Computed values

| compound | system | theory | remark | result |
|---|---|---|---|---|
| amorphous Al2O3 with 7.2 OH per nm² | reaction O-H* + Mo(NtBu)2(NMe2)2 → O-Mo(NtBu)2(NMe2)* + HNMe2 (Mo(NtBu)2(NMe2)2 = bis(tert-butylimido)bis(dimethylamido)molybdenum) at a full inhibitor layer of acetylacetone (enol) (bound by Hacac + OH* → C5H7O2* + H2O; 3.6 per nm²), less one molecule per cell,, 1.11 nm² cell | HSE06-D3(BJ)//r2SCAN+rVV10 | not checked against measurements; a lower path may exist; crowded by its periodic images; one patch of a glass that a learned potential made; the slab has a lower form | ΔE‡ (from the adsorbed state) 2.14 eV |
| methylated amorphous SiO2 (a model of SiOCH), with 2.8 Si-CH3 and 1.4 OH per nm², carrying the product of O-H* + Ru(EtCp)(dmpd) → O-Ru(EtCp)* + Hdmpd | reaction Ru(EtCp)* + H2 → RuH(EtCp)* + H* (with that H on an atom that held the fragment), 1.45 nm² supercell | optB88-vdW//r2SCAN+rVV10 | not checked against measurements; one patch of a glass that a learned potential made; the precursor's own reaction is doubtful; the slab may have a lower form | ΔE‡ (from the adsorbed state) 0.99 eV; ΔE‡ relative to the separated reactants 0.61 eV; ΔE_rxn (separated reactants → adsorbed products) 0.54 eV |
| Si0.5Ge0.5(100)-(2×1), with one H on each dimer atom | etch step (*Ge)2(*SiH)GeH + HCl(g) → (*Ge)2GeHCl + *SiH2 (HCl breaking the Ge-Si dimer bond), 1.22 nm² surface cell | RPBE//r2SCAN+rVV10 | r2SCAN+rVV10 missed its lab check on barriers; one random arrangement of the alloy | ΔE‡ relative to the adsorbed state 1.43 eV; saddle-point energy relative to the separated reactants 1.52 eV; backward reaction barrier 1.79 eV; overall barrier (largest rise from any state to a later one) 1.52 eV |
| organosilicate glass (SiCOH) with two methyl groups to three Si (modelled as Si27C18O45H54) | reaction Si-O + HCl → Si-Cl + H-O of one molecule with one Si-O bond, at the bond with the lowest transition state found | PBE0-D3(BJ) on r2SCAN+rVV10 geometries | barely checked against measurements; the glass is a bond-switching model; probably about 0.2 eV too low, to judge by coupled cluster on molecules | reaction barrier measured from the molecule's most stable state beside the bond 0.97 eV |
| amorphous Si3N4 with 4.3×10¹⁴ cm⁻² NH2 and 4.3×10¹⁴ cm⁻² NH | reaction NH2* + phenol → OPh* + NH3, 1.16 nm² supercell | ωB97M-V//r2SCAN+rVV10 | r2SCAN+rVV10 missed its lab check on barriers; its edge-sharing tetrahedra may be unusually reactive; one patch of a glass that a learned potential made; the slab has a lower form | ΔE‡ (from the adsorbed state) 1.29 eV; ΔE‡ relative to the separated reactants 0.19 eV |
| fluorinated wurtzite ZnO(10-10), with 11.9 F per nm² | ligand transfer F* + HBr → Br* + HF, which hands Br to a top Zn atom (originally bonded to 4 F and 1 O), 1.34 nm² cell | ωB97M-V//r2SCAN+rVV10 | r2SCAN+rVV10 missed its lab check on barriers; a higher saddle may lie on the way; the saddle covers only a later part of the step; the surface is metastable, as it has a lower form | ΔE‡ relative to the adsorbed state 0.06 eV; saddle-point energy relative to the separated reactants -0.30 eV; overall activation barrier including product desorption (maximum energy increase from any state to a subsequent one) 0.26 eV |
| bare TiN(100) | reaction Ru(chd)(CO)3 → RuC9H8O3* (in which its C bonds to the surface's N; Ru(chd)(CO)3 = tricarbonyl(1,3-cyclohexadiene)ruthenium), 1.16 nm² cell | rev-vdW-DF2//r2SCAN+rVV10 | r2SCAN+rVV10 missed its lab check on barriers; a structure isn't fully relaxed | ΔE‡ (from the adsorbed state) 0.82 eV; ΔE‡ relative to the separated reactants -0.29 eV |
| Si(111), with one H on each top Si atom | etch step (*Si)Si(OH)3 + HF(g) → *SiH + SiF(OH)3(g) (HF breaking the last Si-Si back bond; once the site has reacted with 2 H2O), 1.15 nm² cell | ωB97M-V//r2SCAN+rVV10 | r2SCAN+rVV10 missed its lab check on barriers | ΔE‡ relative to the adsorbed state 1.79 eV; saddle-point energy relative to the separated reactants 1.30 eV; Ea,rev (from the adsorbed products) 3.52 eV |
| clean tungsten (110) surface | reaction SiMe3(NHSiMe3) → hmds* + H* (by N-H scission; SiMe3(NHSiMe3) = hexamethyldisilazane), 1.13 nm² supercell | r2SCAN+rVV10 | this method missed its lab check on barriers | ΔE‡ (from the adsorbed state) 0.70 eV; ΔE‡ relative to the separated reactants -0.32 eV |
| bare Ru(0001) | reaction C2F3O2* → C2F3O* + O* at a full inhibitor layer of CF3COOH (bound by CF3COOH → C2O2F3* + ½ H2; 6.3 per nm²), 1.57 nm² cell | rev-vdW-DF2//r2SCAN+rVV10 | r2SCAN+rVV10 missed its lab check on layers' densities and losses | activation barrier 1.27 eV |
| Cu2O(100) with 5.6 bridging OH per nm² (a model of copper's native oxide), carrying the product of Ru(EtCp)2 → C14H17Ru* + H* (by C-H scission, and then H2O leaves to the gas, taking the surface's OH with it) | reaction Ru(EtCp)(C7H8)* + H2 → RuH(C7H8)* + EtCpH, 1.43 nm² cell | HSE06-D3(BJ)//r2SCAN+rVV10 | not checked against measurements; the precursor's own reaction is doubtful; the reference surface relaxed to a lower form; the surface rearranged as it relaxed | ΔE‡ (from the adsorbed state) 1.95 eV; ΔE‡ relative to the separated reactants 1.82 eV; ΔE_rxn (separated reactants → adsorbed products) 1.69 eV; reaction energy including product desorption, relative to the separated reactants 2.79 eV; ΔE_des (gaseous product) 1.10 eV |
| H-terminated GaN(0001) | reaction NH3(g) + H* → NH2* + H2(g) (exchange with a surface group; the molecule's H atom bonds to the surface group's H atom, and the rest of the molecule stays on the surface) at a surface Ga atom, three out of four top-layer atoms carry H, 1.05 nm² simulation cell | rev-vdW-DF2//r2SCAN+rVV10 | not checked against measurements | transition-state energy relative to the adsorbed state 1.59 eV; ΔETS with reactants at infinite separation as reference -0.19 eV; activation energy of the reverse reaction starting from the adsorbed products 0.39 eV |